{"compound": "clean (010) face of orthorhombic NiSi (Pnma, shortest axis b)", "system": "surface Ni atom (bonded to 4 Si, and to Si of the adsorbate; level with the adsorbate-free surface's top heavy atom) beside reacted Si2H6 (split into H4Si2 (on Ni) and 2 × H (on Si)), coverage 0.89 × 10¹⁴ cm⁻²", "method": "PBEsol ΔSCF on r2SCAN+rVV10 geometries", "remark": "its lab check passed, but had no case like this; the thin slab distorts; the surface is metastable, as it has a lower form; its calibration, in a metal, may not carry over; other products may be lower", "Fermi-referenced Ni 2p3/2 XPS binding energy calibrated to a single measured peak [eV]": 853.28}